Simulation summary

Crystal	Symmetry	Case	Theory	Result
Pd5Ag3	Cmmm	+0.8% uniaxial strain along [010]	AM05	density of states N(E) averaged over approximately EF ± 0.2 eV 0.824 states/eV per atom; total energy per atom referenced to zero strain 0.235 meV per atom; stress along the uniaxial loading direction (positive for tension) 0.746 GPa
C1 N2 Ta2 Ti4	C2	-	AM05	density of states N(E) averaged over approximately EF ± 0.2 eV 0.702 states/eV per atom